DFT results

r²SCAN predicts that CeThO4 in #166 has a net magnetization of 0.0 μB per atom.
r²SCAN predicts that LiMoO3 in #14 has a net magnetization of 0.0 μB per atom.
r²SCAN predicts that Ba2BiTaO6 in #87 has a net magnetization of 0.0 μB per atom.
GGA-PBE predicts that Sc2Nb3 in #139 has a net magnetization of 0.0 μB per atom.
r2SCAN+rVV10 predicts that ZnIn2Br4 in P21 has a net magnetization of 0.0 μB per atom.
r2SCAN+rVV10 predicts that Ca3SnS4 in R3m has a net magnetization of 0.0 μB per atom.
r²SCAN gives Mg2IrH4 in I4/mmm a net magnetization of 0.0 μB per atom.
optB86b-vdW gives ZnGaTeCl3 in #12 a net magnetization of 0.0 μB per atom.
r²SCAN predicts that InTiTaO6 in #14 has a net magnetization of 0.0 μB per atom.
r²SCAN gives CsZnTaTe4 in #82 a net magnetization of 0.0 μB per atom.
r2SCAN+rVV10 gives BaZnBi2 in #139 a net magnetization of 0.0 μB per atom.
r²SCAN gives Li2TeO4 in #12 a net magnetization of 0.0 μB per atom.
r2SCAN+rVV10 gives BaC in #12 a net magnetization of 0.0 μB per atom.
r²SCAN gives CdI2-type PbI2 a net magnetization of 0.0 μB per atom.
r²SCAN gives BaPtP in P213 a net magnetization of 0.0 μB per atom.
optB86b-vdW gives rhombohedral Sb in #166 a net magnetization of 0.0 μB per atom.
r²SCAN gives Sr3BeO4 in #167 a net magnetization of 0.0 μB per atom.
r²SCAN gives AcAu in #63 a net magnetization of 0.0 μB per atom.
r²SCAN gives CaZn7O8 in #156 a net magnetization of 0.0 μB per atom.
GGA-PBEsol gives MgHf2RuRh2 in #123 a net magnetization of 0.0 μB per atom.
r2SCAN+rVV10 gives Y2O2(C4O4) in #12 a net magnetization of 0.0 μB per atom.
r²SCAN predicts that ThSnTe in #129 has a net magnetization of 0.0 μB per atom.
r2SCAN+rVV10 gives YHF in #166 a net magnetization of 0.0 μB per atom.
r2SCAN+rVV10 predicts that Ba2Bi3 in Immm has a net magnetization of 0.0 μB per atom.
r²SCAN predicts that Pd2AgH2 in P63/mmc has a net magnetization of 0.0 μB per atom.
r²SCAN predicts that RbSbCl3F in #11 has a net magnetization of 0.0 μB per atom.
r2SCAN+rVV10 gives CaOs2Si2 in #139 a net magnetization of 0.0 μB per atom.
GGA-PBE predicts that Sr3Pt in #140 has a net magnetization of 0.0 μB per atom.
r²SCAN predicts that Rb2Au in #225 has a net magnetization of 0.3 μB per atom.
r2SCAN+rVV10 predicts that LiHfSe2 in #164 has a net magnetization of 0.0 μB per atom.
r²SCAN gives Ga5Si11As4 in #6 a net magnetization of 0.0 μB per atom.
r²SCAN gives NaNb3Au2 in #123 a net magnetization of 0.0 μB per atom.